Simulation summary

At the rVV10 level, GaPV2O8 [C2/m] shows an average DOS within approximately ±0.4 eV of the Fermi level of 0.380 states/eV per atom, a spin polarization ratio near the Fermi energy of 91.64 % and a maximum local spin moment of 0.876 Bohr magnetons.